First-principles data

Within r²SCAN+rVV10 on r²SCAN geometries, an extra Zn atom in hydrogenated amorphous silicon carbide (SiC:H) with 42% H (midgap Fermi level) (remark: not checked against measurements; the glass is a bond-switching model; no lower charge was tried) is found to have a thermodynamically stable charge state of 0.00 e.

an Na atom inserted into amorphous TiO2 (midgap Fermi level) was studied in HSE06 on r²SCAN geometries (remark: not checked against measurements; a learned potential made the glass), where its thermodynamically stable charge state equals 1 e.

an Cu atom inserted into amorphous ZrO2 (midgap Fermi level) was studied in PBEsol on r²SCAN geometries (remark: not checked against measurements; a learned potential made the glass), where its thermodynamically stable charge state equals 1 e.

an extra Co atom in amorphous HfO2 (Fermi level at mid-gap) was studied in DD-PBE0 on r²SCAN geometries (remark: not checked against measurements; a learned potential made the glass), where its thermodynamically stable charge state equals 2 e.

Within DFT (r2SCAN), an Mo atom inserted into amorphous Ta2O5 (midgap Fermi level) (remark: not checked against measurements; a learned potential made the glass) is found to have a thermodynamically stable charge state of 5 e.

Within DD-PBE0 on r²SCAN geometries, an Rh atom inserted into amorphous Si3N4 (midgap Fermi level) (remark: not checked against measurements; a learned potential made the glass; no lower charge was tried; the guest binds to a flaw of the glass in some cells) is found to have a thermodynamically stable charge state of -1 e.

Within DFT (r2SCAN), a single Zn atom inserted into an organosilicate glass network (SiCOH) with a 2:3 ratio of methyl groups to Si atoms (midgap Fermi level) (remark: not checked against measurements; the glass is a bond-switching model; no lower charge was tried) is found to have a thermodynamically stable charge state of 0.00 e.

Within DD-PBE0 on r²SCAN geometries, a single Ni atom inserted into an organosilicate glass network (SiCOH) with a 2:3 ratio of methyl groups to Si atoms (midgap Fermi level) (remark: not checked against measurements; the glass is a bond-switching model; a higher charge may be more stable) is found to have a thermodynamically stable charge state of 1 e.

one excess Ca atom in amorphous carbon hydrogenated to 36 at.% H (midgap Fermi level) was studied in DD-PBE0 on r²SCAN geometries (remark: not checked against measurements; the glass is a bond-switching model; charge or spin leaves the guest in some cells), where its thermodynamically stable charge state equals 1 e.

Within DFT (r2SCAN), a single In interstitial in H-free a-SiOC containing 9% C (midgap Fermi level) (remark: not checked against measurements; the glass is a bond-switching model) is found to have a thermodynamically stable charge state of 1 e.

an Co atom inserted into amorphous InGaZnO4 (midgap Fermi level) was studied in DFT (r2SCAN) (remark: not checked against measurements; a learned potential made the glass), where its thermodynamically stable charge state equals 2 e.

an interstitial Ru in organosilicate glass (SiCOH) where methyl groups number one-third of the Si atoms (midgap Fermi level) was studied in DFT (r2SCAN) (remark: not checked against measurements; the glass is a bond-switching model), where its thermodynamically stable charge state equals 0.00 e.